Computed values

Compound & Space group & Method & Position of the main maximum of −Im(1/ε) in TD-DFT [eV] \\
\hline
Ir3Pt2B & R3m & time-dependent LDA & 32.6 \\
hydrogen chloride phase III & - & time-dependent LDA & 21.0 \\
Re3BeAlSi4 & P4/nmm & time-dependent LDA & 22.4 \\
NbWCN & Pmm2 & time-dependent LDA & 26.8 \\
MgTcB4 & Cmmm & time-dependent LDA & 21.9 \\
MnPt5As & P4/mmm & time-dependent LDA & 28.5 \\
Mo2ReAlSi5 & I4mm & time-dependent LDA & 21.6 \\
Ru2HfGa & Fm-3m & time-dependent LDA & 22.5 \\
RaBeCl4 & I41/a & time-dependent LDA & 22.7 \\
BC2N & Pmm2 & time-dependent LDA & 33.2 \\
Li2MgSiS4 & Pnma & time-dependent LDA & 18.0 \\
KPCl6 & R-3 & time-dependent LDA & 23.5 \\
Os2Rh & Cmcm & time-dependent LDA & 32.1 \\
La2EuAl2O7 & I4/mmm & time-dependent LDA & 31.3 \\
LiMgCl3 & Imm2 & time-dependent LDA & 19.9 \\
LiRaCl3 & Pm-3m & time-dependent LDA & 23.2 \\
CrPS4 & C2/m & time-dependent LDA & 21.1 \\
lithium hexathiohypodiphosphate & P-31m & time-dependent LDA & 19.0 \\
HfCrB4 & Cmmm & time-dependent LDA & 23.8 \\
MgSeCl6 & R-3 & time-dependent LDA & 22.2 \\
MgBe2Cl6 & C2 & time-dependent LDA & 20.8 \\
Cs2MoCl6 & I4/mmm & time-dependent LDA & 22.8 \\
MgBeCl4 & P-42c & time-dependent LDA & 20.3 \\
ReMnB4 & P-6m2 & time-dependent LDA & 26.9 \\